Crystal & Space group & System & Theory & Remark & Result \\
\hline
GaAs & F$\bar{4}$3m & substitutional C on the Ga site at the Ga core of the undissociated 60° dislocation, Burgers vector 1/2⟨110⟩, line along ⟨110⟩, glide plane (111), core structure: glide set, with a 5/7 ring and a single period, one defect per 16.0 Å of line & HSE06 on r²SCAN geometries & the same calculation in r2SCAN missed its lab check in Si & binding energy to the dislocation (positive = attractive) for a mid-gap Fermi level, charge state 0 at the core and +1 in the bulk 1.82 eV; defect–dislocation interaction energy at defect charge q = 0, with attraction counted as positive 2.34 eV; defect–dislocation interaction energy at defect charge q = -1, with attraction counted as positive 2.79 eV \\
SiC & P6$_3$mc & substitutional Si on the C site at a pure-edge threading dislocation (b = a), 4H, Burgers vector b = 1/3⟨11-20⟩, dislocation line ∥ [0001], (1$\bar{1}$00) glide plane, most stable core found, one defect every 10.1 Å along the dislocation & HSE06 on r²SCAN geometries & the same calculation in r2SCAN missed its lab check in Si; the clean core has a lower form, which was corrected for; may not be converged with the cell's size; a better reconstructed core would probably bind less & defect–dislocation interaction energy at defect charge q = 0, with attraction counted as positive 5.61 eV; defect–dislocation interaction energy at defect charge q = +1, with attraction counted as positive 6.59 eV \\